{"formula": "Zn3HgSSe3", "sg": "No. 8", "case": "(010) surface plane, film thickness 10.0 Å", "xc": "DFT (PBEsol)", "electron affinity [eV]": 4.28}
{"formula": "AlGaAsSb", "sg": "No. 26", "case": "(010) surface plane, film thickness 14.4 Å", "xc": "WC", "electron affinity [eV]": 4.20}
{"formula": "InGaS3", "sg": "Cmc21", "case": "sheet, 1 layer", "xc": "rev-vdW-DF2", "electron affinity [eV]": 4.95}
{"formula": "calcium hexafluorotitanate", "case": "(001) surface slab, t ≈ 8 Å, outermost F atoms replaced with Cl", "xc": "rev-vdW-DF2", "electron affinity [eV]": 4.91}